Computed values

## Pt3Co, (111) surface slab, about 11 Å thick, with Ti for the outermost Co
HSE06 results
theoretical energy gap: 0.00 eV

## rhombohedral AcCsS2 [R-3m, No. 166], P dopant on a S site, 1 in 14
DD-r2SCANH results
theoretical HOMO-LUMO energy gap ΔEHL: 2.248 eV
net magnetic moment of the simulation cell (spin only): 1 Bohr magnetons
largest on-site spin moment: 0.685 Bohr magnetons

## rhombohedral Al3IrHf2 [R-3m, No. 166], neutral Hf vacancy, 24-atom cell
LDA results
DOS within ~0.4 eV of EF: 0.651 states/eV per atom

## tetragonal Pd3Pt4Ru [I4/mmm, No. 139], neutral Pd vacancy (next to 8 Pt and 4 Ru), 32-atom cell
HSE06 results
DOS within ~0.4 eV of EF: 0.937 states/eV per atom

## trigonal GaRaAs [P3m1, No. 156], (11-20) surface, 8.7 Å film
r²SCAN results
surface energy σ: 0.41 J/m^2

## Ti4CrC2N3 [R3m], S substituting for N (site 1 of 3), 1 in 12
HISS results
largest on-site spin moment: 2.615 Bohr magnetons

## hexagonal CoRu2Mo [P-6m2, No. 187], (11-20) surface, 6.7 Å film
r2SCAN+rVV10 results
DOS within ~0.2 eV of EF: 0.824 states/eV per atom
spin polarization ratio near the Fermi energy: -12.62 %
largest on-site spin moment: 2.140 Bohr magnetons

## Sr4BiBr5 [C2/m]
PET-OMat-S (machine-learned potential) results
Voigt–Reuss–Hill shear modulus: 5.71 GPa
VRH-averaged elastic modulus E: 13.91 GPa
νH: 0.219
polycrystalline P-wave velocity: 2.016 km/s
transverse elastic wave velocity in the polycrystal: 1.210 km/s
Debye temperature from elastic constants: 115.7 K

## tetragonal TiAg2MgSe4 [I-4, No. 82]
r2SCAN+rVV10 results
theoretical widest gap in the density of states around EF: 1.348 eV
theoretical HOMO-LUMO energy gap ΔEHL: 1.348 eV

## rhombohedral HfSeH2 [R3m, No. 160], neutral H vacancy (site 1 of 2), 32-atom cell, from the pure elements
BLYP results
remark: doubtful: it includes the strain energy of another functional's geometry
formation energy: 0.49 eV

## cubic Bi3Mg4 [I-43d, No. 220], neutral Bi vacancy, 28-atom cell
HSE12s+SOC results
DOS within ~0.4 eV of EF: 0.247 states/eV per atom

## triclinic Ge6STe5 [P1, No. 1], As dopant on a Te site (site 4 of 5), 1 in 10
r²SCAN results
cell length a: 4.058 angstrom
unit cell dimension b: 7.809 angstrom
unit-cell parameter c: 10.75 angstrom
average of the 6 shortest interatomic distances from the doping site: 2.913 angstrom
change in cell volume per atom: -2.576 %

## monoclinic MoW3S5Te3 [Pm, No. 6], N dopant on a S site (site 4 of 5), 1 in 10
PBEsol results
theoretical HOMO-LUMO energy gap ΔEHL: 0.000 eV

## rhombohedral Te4O9 [R-3, No. 148], Hf dopant on a Te site (6-fold site), 1 in 16
r2SCAN+rVV10 results
cell length a: 9.380 angstrom
unit-cell parameter c: 14.36 angstrom
average of the 6 shortest interatomic distances from the doping site: 2.057 angstrom
change in cell volume per atom: 0.440 %

## orthorhombic Ta2MgS4 [Pnnm, No. 58]
revPBE0 results
theoretical energy gap: 1.61 eV

## rhombohedral Ge2SiC [R3m, No. 160], S dopant on a C site, 25% S
MS2 results
DOS within ~0.4 eV of EF: 0.170 states/eV per atom

## orthorhombic Ag3Ba5 [Fmmm, No. 69], neutral He in an interstitial position, 32-atom cell
r²SCAN results
DOS within ~0.4 eV of EF: 0.958 states/eV per atom

## monoclinic TiHf3C4 [C2/m, No. 12]
r²SCAN results
DOS within ~0.4 eV of EF: 0.133 states/eV per atom

## Pb3SSeTe [C2/m], (100) surface, 6.5 Å film
LDA results
remark: doubtful: it includes the strain energy of another functional's geometry
surface energy σ: 0.68 J/m^2

## rhombohedral FeLa2MgSe6 [R-3, No. 148]
rMS-RPBEl results
DOS within ~0.4 eV of EF: 0.509 states/eV per atom
spin polarization ratio near the Fermi energy: -61.57 %
largest on-site spin moment: 1.246 Bohr magnetons

## half-Heusler BiPdYb, neutral antisite Yb on the Bi sublattice, 24-atom cell
r²SCAN results
remark: doubtful
DOS within ~0.4 eV of EF: 6.095 states/eV per atom

## hexagonal W2Ta3N5 [P-6m2, No. 187], neutral Ta vacancy (site 1 of 2), 40-atom cell, from the pure elements
r2SCAN+SOC results
formation energy: 1.36 eV

## Ca2AgIn8 [P4/mmm], neutral In vacancy (site 2 of 3), 33-atom cell, from the pure elements
SevenNet-0 (machine-learned potential) results
formation energy: 0.58 eV

## GeBi2Te4 [R-3m], P substituting for Te (3-fold site), 1 in 16
r2SCAN+rVV10 results
cell length a: 4.288 angstrom
unit-cell parameter c: 41.62 angstrom
average of the 3 shortest interatomic distances from the doping site: 2.720 angstrom
change in cell volume per atom: -2.982 %

## monoclinic HgMg2Se3 [Cc, No. 9], Tl dopant on a Hg site, 1 in 6
HSE06 results
theoretical widest gap in the density of states around EF: 1.167 eV
theoretical HOMO-LUMO energy gap ΔEHL: 0.290 eV
largest on-site spin moment: 0.206 Bohr magnetons

## ScFe2SnO6 [R3], Bi substituting for Sn, 1 in 4
r2SCAN+rVV10 results
remark: doubtful: it includes the strain energy of another functional's geometry
ΔE_sub: 1.25 eV

## hexagonal RhIrTa [P6_3/mmc, No. 194], neutral antisite Ir on the Ta sublattice, 36-atom cell, from the pure elements
r2SCAN+SOC results
formation energy: 2.89 eV

## TlHf2C MAX phase, (10-10) surface, 11.5 Å film
PBEsol results
surface energy σ: 2.48 J/m^2

## trigonal ZnMgSrSb2O8 [P3, No. 143]
r²SCAN results
remark: doubtful: the cell and its end members may not have kept one structure
mixing energy relative to SrMg2Sb2O8 and SrZn2Sb2O8 in the P-3 structure: 0.285 meV atom⁻¹

## CrRu2 [P63/mmc], (10-10) surface, 3.6 Å film
PBEsol results
average distance from each atom to its closest neighbor: 2.262 angstrom
slab thickness d between the centres of the outermost atoms: 2.281 angstrom
minimum interatomic distance: 2.086 angstrom

## tetragonal Ga5Ni [I4/mcm, No. 140], Au dopant on a Ni site, 1 in 4
LDA results
remark: doubtful
DOS within ~0.4 eV of EF: 0.235 states/eV per atom

## orthorhombic Li2SiS3 [Cmc2_1, No. 36]
PET-OMAD-S (machine-learned potential) results
Voigt–Reuss–Hill shear modulus: 16.26 GPa
VRH-averaged elastic modulus E: 42.78 GPa
νH: 0.315
polycrystalline P-wave velocity: 5.504 km/s
transverse elastic wave velocity in the polycrystal: 2.859 km/s
Debye temperature from elastic constants: 355.6 K